Simulation summary

Compound, Symmetry, Method, Result
SrSnF₆, P4₂/m, r²SCAN, "density-of-states mass of the electrons 0.68 mₑ; density-of-states mass of the holes 10.74 mₑ; electrons' least distance to the next band, among the states near their edge 0.86 eV; electron mass in the lightest direction 0.67 mₑ; electron mass in the heaviest direction 0.75 mₑ; distance from the electrons' edge to the other spin's 0.00 eV"
Si₁₁C₁₃, P6₃cm, "a calculation of effective masses (r²SCAN on HSE06's structure, without spin-orbit coupling)", "density-of-states mass of the electrons 0.74 mₑ; density-of-states mass of the holes 1.90 mₑ; mean hole mass 1.16 mₑ; electrons' least distance to the next band, among the states near their edge 0.07 eV; electron mass in the lightest direction 0.38 mₑ; electron mass in the heaviest direction 0.77 mₑ"